Computed values

crystal, space group, case, theory, result, expt.
MgZn8, No. 139, -, r2SCAN, density of states within about 0.2 eV of the Fermi level 0.283 states/eV per atom, -
Ta4RuFe3, No. 123, -, r²SCAN+rVV10, net magnetic moment 0.5 μB per atom, -
HgSn3TeSe3, No. 38, -, WC, density of states within about 0.2 eV of the Fermi level 0.277 states/eV per atom, -
Al2Te3, No. 44, with the lattice vectors of Ga2Te3, HSE06, calculated smallest direct gap 1.749 eV, "unstrained Al2Te3 (hexagonal, P63mc): band gap = 2.3 eV"